Calculated properties

Calculations on a chlorine dopant on a tellurium site (site 6 of 6) in Zn₂Cd₃MgTe₆ [P3m1, trigonal] (1/18 substitution) with PBEsol yield a calculated widest gap near the Fermi level of 0.707 eV and a calculated gap between filled and empty levels of 0.000 eV.